When a C atom (in a molecule with no bond to the surface; bonded to 2 O and C) of intact adsorbed tBuCOOH on hydroxylated α-cristobalite SiO2(101) (single silanols, 4.9 OH/nm²) (coverage 0.61 × 10¹⁴ cm⁻²) is calculated with r2SCAN ΔSCF on r2SCAN+rVV10 geometries (remark: not checked against measurements), the core-level C 1s binding-energy shift (relative to C bonded to 2 O and C in gaseous tBuCOOH) is 0.14 eV, the initial-state part of the C 1s shift (relative to C bonded to 2 O and C in gaseous tBuCOOH) is 1.03 eV and the final-state (screening) part of the C 1s shift (relative to C bonded to 2 O and C in gaseous tBuCOOH) is -0.89 eV.